Simulation summary

crystal & space group & functional & result \\
\hline
hexagonal LaSc$_{2}$Zn$_{6}$ & P6/mmm & r²SCAN & number of electrons in occupied 3d states per Zn atom 9.9; band center ε_3d − E$_{F}$ of occupied Zn states -7.34 eV \\
orthorhombic ZrCoGe$_{3}$ & Cmmm & r²SCAN & Co–Ge nearest-neighbor distance 2.19 angstrom; Zr–Ge nearest-neighbor distance 2.96 angstrom \\